| crystal | symmetry | system | theory | adsorption energy E_ads of H at the HSE06 level [eV] | energy of adsorption of CO from the Heyd–Scuseria–Ernzerhof (HSE06) functional [eV] | ΔE_ads(H) − ΔE_ads(CO) (HSE06) [eV] |
|---|---|---|---|---|---|---|
| Pt3Sb2 | Ibam | (010) surface | the study of adsorption in HSE06 (starting from r²SCAN's structures) | -0.20 | -0.799 | 0.60 |